Simulation summary

transition-state theory on rev-vdW-DF2 on r²SCAN+rVV10 geometries predicts that an isolated Br atom on unsupported graphene containing an SW(55-77) defect (remark: not checked against measurements; bonds of the sheet break open; the atom probably desorbs more easily than it passes; rough, by a factor of ten or more; no tunnelling) has a log₁₀ of the rate in s⁻¹ of crossing the membrane's permeation barrier from the landing site (T = 25 °C) of -112.7 and a log₁₀ of the rate in s⁻¹ of crossing the membrane's permeation barrier from the landing site (T = 400 °C) of -43.7.